Simulation summary

Calculations on CoCu3 (001) (space group Cmcm) (5.3 Å thick film) with DFT (r2SCAN) (remark: doubtful: it includes the strain energy of another functional's geometry) yield a γ_surf of 1.89 J/m².

With revPBE+D3(BJ), we obtain for In3P2As (11-20) (space group P3m1) (8.3 Å thick film) a valence band maximum below the vacuum level of 5.00 eV.